Computed values

formula; symmetry; theory; result
Sc2NCl2; P-3m1; r2SCAN, with a whole hole; "cross-section at the first peak of the N K edge with a whole hole 2.293 Mb; first peak of the N K edge with a whole hole 398.99 eV; first inflection of the N K edge with a whole hole 396.9 eV; tallest peak of the N K edge with a whole hole 399.0 eV"
Ti2NCl2; P-3m1; r2SCAN, with a whole hole; "cross-section at the first peak of the N K edge with a whole hole 1.987 Mb; first peak of the N K edge with a whole hole 398.92 eV; first inflection of the N K edge with a whole hole 398.4 eV; tallest peak of the N K edge with a whole hole 400.9 eV"
K2N2Cl; C2/m; r2SCAN, with a whole hole; cross-section at the first peak of the N K edge with a whole hole 2.685 Mb
Li2TaN2F; Pmmn; r2SCAN, with a whole hole; "cross-section at the first peak of the N K edge with a whole hole 1.279 Mb; first peak of the N K edge with a whole hole 397.81 eV; first inflection of the N K edge with a whole hole 397.0 eV; tallest peak of the N K edge with a whole hole 402.9 eV"
Hf6ON; R-3; r2SCAN, with a whole hole; "cross-section at the first peak of the N K edge with a whole hole 1.848 Mb; first peak of the N K edge with a whole hole 400.77 eV; first inflection of the N K edge with a whole hole 397.0 eV; tallest peak of the N K edge with a whole hole 400.8 eV"